Calculated properties

Langmuir–Hinshelwood step cyclo[CCHCHCHCH](a) + O(a) → cyclo[CCCHCHCH](a) + OH(a) over Ru(101̄1) | RPBE//rev-vdW-DF2 | Ea relative to separately adsorbed reactants: 1.60 eV
reaction TiHI₃* + H* → TiI₃* + H₂* on Al-terminated γ-TiAl(110) | r²SCAN+rVV10//rev-vdW-DF2 (remark: the same calculation in rev-vdW-DF2 missed its lab check; the saddle is only one stage's, and another may be higher; a lower path, on which other bonds change too, may exist; DFT didn't follow the whole path; the slab's lower magnetic state isn't used) | Ea relative to separately adsorbed reactants: 1.45 eV